First-principles data

Formula & Case & Method & Remark & Calculated bandgap shift upon doping, measured between the host-like band edges [eV] \\
\hline
Si (Fd-3m) with Pb on 3.12% of the Si sites (1.5×10²¹ cm⁻³) & periodic array of neutral dopants, at the undoped r2SCAN lattice, no spin-orbit coupling & TASK on r2SCAN geometries & the same calculation in HSE06 missed its lab check; other states lie between the host-like edges & -0.139 \\
1.85 at.% Sb-substituted Ge (Fd-3m, impurity density 8.1×10²⁰ cm⁻³) & periodic neutral impurities, r2SCAN lattice of the undoped host, spin-orbit coupling neglected, conduction band minimum taken at the L point & r²SCAN & the same calculation in HSE06 missed its lab check; the band edge that is followed isn't the host's outermost in this method & -0.001 \\
2H polytype of WS$_2$ (P63/mmc) with tantalum replacing 12.5% of the tungsten (2.3×10²¹ dopant atoms per cm³) & bulk layered host at its undoped r2SCAN+rVV10 lattice constants, regularly spaced neutral dopants, without spin-orbit effects & r2SCAN on r2SCAN+rVV10 geometries & the same calculation in HSE06 missed its lab check & -0.129 \\
Hf-substituted In$_2$O$_3$ (Ia-3, 3.12% of In atoms replaced, dopant density 9.5×10²⁰ cm⁻³) & neutral dopant in a periodic supercell, site coordinated by 6 O, undoped r2SCAN lattice parameters, site symmetry 2, without SOC & TASK on r2SCAN geometries & the same calculation in HSE06 missed its lab check; another form is close in energy, and other methods may prefer it & 0.049 \\
InAs (F-43m) with Te on 3.7% of the As sites (6.6×10²⁰ cm⁻³) & periodic array of neutral dopants, at the undoped r2SCAN+rVV10 lattice, no spin-orbit coupling & TASK on r2SCAN geometries & the same calculation in HSE06 missed its lab check & 0.027 \\
0.463 at.% As-substituted Si (Fd-3m, impurity density 2.3×10²⁰ cm⁻³) & neutral dopants in a periodic supercell, undoped r2SCAN lattice parameters, without SOC & TASK on r2SCAN geometries & the same calculation in HSE06 missed its lab check & -0.014 \\
bulk SiGe (F-43m) in which Sb substitutes for 6.25% of the Ge (N_Sb = 1.5×10²¹ cm⁻³) & ordered alloy, periodic dopants in charge state q = 0, undoped lattice parameters from r2SCAN, w/o SOC & LAK on r2SCAN geometries & the same calculation in HSE06 missed its lab check & -0.022 \\
beta-Ga$_2$O$_3$ (C2/m) containing 3.2×10²¹ chlorine atoms per cubic centimeter in place of 5.56% of its oxygen atoms & periodic array of neutral dopants, site beside 3 Ga (1 of them tetrahedral), at the undoped r2SCAN lattice, no spin-orbit coupling & LAK on r2SCAN geometries & the same calculation in HSE06 missed its lab check & 0.009 \\
InGaZnO4 (R3m) with H on 2.78% of the O sites (1.4×10²¹ cm⁻³) & crystal with Ga and Zn in separate layers, periodic array of neutral dopants, site beside 1 Ga and 3 Zn, at the undoped r2SCAN lattice, site symmetry m, no spin-orbit coupling & TASK on r2SCAN geometries & the same calculation in HSE06 missed its lab check & 0.231 \\
N-substituted Si$_3$Ge (P-4m2, 12.5% of the Ge sublattice, dopant concentration 1.5×10²¹ cm⁻³) & ordered alloy, periodic array of neutral dopants, at the undoped r2SCAN lattice, site symmetry m, no spin-orbit coupling & TASK on r2SCAN geometries & not checked against measurements; another form is close in energy, and other methods may prefer it; other states lie between the host-like edges & 0.034 \\
beta-Ga$_2$O$_3$ (C2/m) containing 3.2×10²¹ aluminum atoms per cubic centimeter in place of 8.33% of its gallium atoms & ordered array of neutral impurities, 6 nearest-neighbor O, pure host's r2SCAN lattice, local symmetry C$_s$, spin-orbit coupling neglected & LAK on r2SCAN geometries & the same calculation in HSE06 missed its lab check; another form is close in energy, and other methods may prefer it & 0.044 \\
Sc-substituted In$_2$O$_3$ (Ia-3, 3.12% of In atoms replaced, dopant density 9.5×10²⁰ cm⁻³) & neutral dopant in a periodic supercell, site coordinated by 6 O, undoped r2SCAN lattice parameters, site symmetry 2, without SOC & LAK on r2SCAN geometries & the same calculation in HSE06 missed its lab check; another form is close in energy, and other methods may prefer it & 0.090 \\
SiGe (F-43m) with C on 3.7% of the Ge sites (8.7×10²⁰ cm⁻³) & ordered alloy, periodic array of neutral dopants, at the undoped r2SCAN lattice, no spin-orbit coupling & TASK on r2SCAN geometries & the same calculation in HSE06 missed its lab check; other states lie between the host-like edges & -0.073 \\
R3m-phase InGaZnO$_4$ doped on the Ga site at Si/(Si + Ga) = 25 at.% (3.1×10²¹ Si atoms/cm³) & Ga and Zn ordered into separate layers, periodic impurities in the neutral charge state, lattice vectors from r2SCAN before doping, SOC off & HSE06 on r2SCAN geometries & this method missed its lab check & -0.258 \\
In-substituted Si$_3$Ge (P-4m2, 12.5% of the Ge sublattice, dopant concentration 1.5×10²¹ cm⁻³) & ordered alloy, periodic dopants in charge state q = 0, undoped lattice parameters from r2SCAN, w/o SOC & HSE06 on r2SCAN geometries & this method missed its lab check & -0.211 \\
0.781 at.% B-substituted Ge (Fd-3m, impurity density 3.4×10²⁰ cm⁻³) & periodic neutral impurities, r2SCAN lattice of the undoped host, spin-orbit coupling neglected, conduction band minimum taken at the L point & LAK on r2SCAN geometries & the same calculation in HSE06 missed its lab check & -0.019 \\